Simulation summary

With r²SCAN, we obtain for Be4La2O7 [P312, no. 149] a formation energy of -3.1 eV per atom. With r²SCAN, we obtain for CsNa2Sb [Fm-3m] a formation energy of -0.5 eV per atom. Calculations on AgF3 [C2/c, no. 15] with HSE yield a formation energy of -0.9 eV per atom. Calculations on AsClFeLiO4 [P2_1/m, no. 11] with r²SCAN+U yield a formation energy of -1.7 eV per atom.